Simulation summary

ZnGa6SnN8 in P-42m was studied in DFT-PBEsol, where its volume equals 11.9 Å³/atom.
Within r²SCAN+rVV10, W3Se2Te4 in P-6m2 ([0001] axis strained uniaxially by -0.8%) is found to have a lattice constant a of 3.453 Å, a lattice constant c of 21.36 Å, a density of 9.183 g/cm³, a mean distance to the nearest neighbour of 2.660 Å, a shortest distance from Te to its first shell of neighbours of 2.708 Å and a longest distance from Te to its first shell of neighbours of 2.708 Å.